HSE06 on r²SCAN geometries run on InGaZnO4 with an amorphous structure, O atom (bonded to 2 In, 1 Ga and 1 Zn; 3.46 Å from the defect) at an O vacancy holding one H (charge +1; as H on metal; the missing O was bonded to 2 In, 1 Ga and 1 Zn; nearest metals Ga at 2.0 Å, In at 2.3 Å, Zn at 2.3 Å, In at 2.4 Å and Zn at 3.3 Å) (remark: such values missed their lab check; a learned potential made the glass) finished: nuclear quadrupole coupling constant C_Q of ¹⁷O = 1.94 MHz